Computed values

Calculations on pseudomorphic V/W(100) with GGA-PBEsol (remark: the same calculation in r2SCAN+rVV10 missed its lab check on wetting) yield a ΔE per atom for adding monolayer 1 from unstrained bulk metal (< 0 for wetting) of -0.81 eV, an energy change per atom on transferring metal from its unstrained bulk to monolayer 2 of -0.06 eV, an energy change per atom on transferring metal from its unstrained bulk to monolayer 3 of -0.13 eV, a change in surface energy on adding the first monolayer, relative to the bulk metal of -1.30 J m-2 and an energy of the substrate-capped first monolayer relative to the uncapped overlayer, per film atom of 0.61 eV.
With BEEF-vdW on rescaled rev-vdW-DF2 geometries, we obtain for Cl in place of one Pd atom 1.9 Å below the Pd(100) surface (remark: the same calculation in rev-vdW-DF2 missed its lab check on pure metals; metastable, as the impurity lies over 1 eV lower away from the site) a reaction energy for substituting Cl for Pd, consuming HCl(g) and yielding ½ H2(g) and Pd(s) of 2.08 eV and an E_seg (vs. equivalent site 3.9 Å deep, negative when this site is preferred) of 0.08 eV.
Calculations on a Ga atom (bonded to 4 O; 3.53 Å from the defect) at an O vacancy (charge 0; the missing O was bonded to 2 In and 1 Ga; nearest metals Ga at 1.8 Å, In at 1.8 Å, In at 2.7 Å, Ga at 2.9 Å and Zn at 3.3 Å) in amorphous InGaZnO4 with a low mass density of 5.53 g cm⁻³ with HSE06 on r2SCAN geometries (remark: such values missed their lab check; a learned potential made the glass) yield a nuclear quadrupole coupling constant C_Q of ⁷¹Ga of 22.9 MHz.
Calculations on interstitial aluminum in anatase O2Ti [I41/amd, #141] (growth conditions chosen to minimise the dopant's formation energy, Al chemical potential -2.28 eV referenced to the element) with r2SCAN with HSE06 band edges (remark: a lower state may be missing; not checked against measurements) yield a formation energy in the +3 charge state with the Fermi level at the valence band maximum of -10.11 eV and a ΔHf (EF = E_VBM + Eg/2) of -4.66 eV.
Calculations on an O vacancy near the interface of nitrided SiO2 on Si(001) (0.2 Å into the amorphous SiO2 from interface 1, total charge 0, reaction: Si-Si + H2 → Si-H + H-Si) with r2SCAN+rVV10 (remark: one path at one site in one model; an end point may not be fully relaxed; not checked against measurements) yield a forward activation energy of 1.47 eV, a reverse reaction barrier of 1.78 eV and an energy of the final state relative to the initial state of -0.31 eV.
With rev-vdW-DF2, we obtain for the reaction AlCpCl* → AlCl* + (Cp)* on Al/Sc-terminated Al3Sc(111) (remark: this method puts whole depositions too far uphill) a ΔE_rxn (species adsorbed separately) of -0.61 eV.
With HSE06 (partly with r2SCAN force constants) + T-matrix and Boltzmann transport, we obtain for As on Ge's site in diamond-cubic Ge [Fd-3m] (charge +1, no free-carrier scattering, 1e20 defects/cm³) (remark: the same calculation in r2SCAN missed its lab check on dopants that give free carriers) a κL (300 K, boundary MFP 20 nm) of 8.48 W/m·K, a κL (300 K, boundary MFP 100 nm) of 19.5 W/m·K and a κL (300 K, boundary MFP 1000 nm) of 37.5 W/m·K.
Calculations on the aqueous half-reaction [CrO2F4]²⁻ + 3 H⁺ + 3 e⁻ ⇌ [CrF4(OH)(H2O)]²⁻ with ωB97M-V/SMD//B3LYP-D4 with 12 explicit outer waters (remark: the method's mean absolute error on like measurements is 0.19 V) yield a standard reduction potential E° versus the standard hydrogen electrode of 2.02 V.